Calculated properties

GFN1-xTB (tight binding) run on monoclinic GeCSi14 in Pm finished: v_L (polycrystal) = 7.189 km s⁻¹, S-wave velocity of the polycrystalline material = 3.383 km s⁻¹, Debye temperature Θ_D from the average sound velocity = 414.5 K
PET-OMat-S (machine-learned potential) run on Al5GaN4AsP in P3 finished: v_L (polycrystal) = 7.823 km s⁻¹, S-wave velocity of the polycrystalline material = 4.477 km s⁻¹, Debye temperature Θ_D from the average sound velocity = 613.8 K